crystal	functional	result
dissociation of adsorbed CH3CH2CHC into adsorbed CH3CHCHC and H on Rh(111)	rev-vdW-DF2	length of the breaking C-H bond in the transition state 1.57 Å; ν_imag of the transition state (magnitude, slab frozen) 913 cm^-1; Q_ads^TS (Bader, net) -0.29 e; zero-point vibrational energy correction to the forward reaction barrier -0.16 eV
side-chain bond scission in cyclo[C(C(CH2)(CH3))CHCHC(CH3)(O)CHCH]* to form cyclo[C(C(CH)(CH3))CHCHC(CH3)(O)CHCH]* and H* on Ru(10-11)	rev-vdW-DF2	length of the breaking C-H bond in the transition state 1.62 Å; ν_imag of the transition state (magnitude, slab frozen) 896 cm^-1; Q_ads^TS (Bader, net) -1.31 e; zero-point vibrational energy correction to the forward reaction barrier -0.14 eV
dissociation of adsorbed CH3CH into adsorbed CH2CH and H on Ir(211)	rev-vdW-DF2	length of the breaking C-H bond in the transition state 1.49 Å; ν_imag of the transition state (magnitude, slab frozen) 685 cm^-1; Q_ads^TS (Bader, net) -0.12 e; zero-point vibrational energy correction to the forward reaction barrier -0.10 eV
reaction Mo((CH3)3CN)2Cl2* + O* → Mo(CH3C(CH2)(CH3)N)((CH3)3CN)Cl2* + OH* on Mo(110)	rev-vdW-DF2	length of the breaking C-H bond in the transition state 1.52 Å; forming H-O bond distance at the TS 1.15 Å; ν_imag of the transition state (magnitude, slab frozen) 944 cm^-1; Q_ads^TS (Bader, net) -3.28 e; zero-point vibrational energy correction to the forward reaction barrier -0.16 eV
dissociation of adsorbed CH3O into adsorbed HCHO and H on Ni(111)	rev-vdW-DF2	length of the breaking C-H bond in the transition state 1.52 Å; ν_imag of the transition state (magnitude, slab frozen) 913 cm^-1; Q_ads^TS (Bader, net) -0.51 e; zero-point vibrational energy correction to the forward reaction barrier -0.18 eV
the reaction CH3N(C)CHCN(CH2)CH3* + O* → CH3N(C)CHCN(CH)CH3* + OH* on Co(0001)	rev-vdW-DF2	length of the breaking C-H bond in the transition state 1.44 Å; forming H-O bond distance at the TS 1.26 Å; ν_imag of the transition state (magnitude, slab frozen) 1512 cm^-1; Q_ads^TS (Bader, net) -1.63 e; zero-point vibrational energy correction to the forward reaction barrier -0.14 eV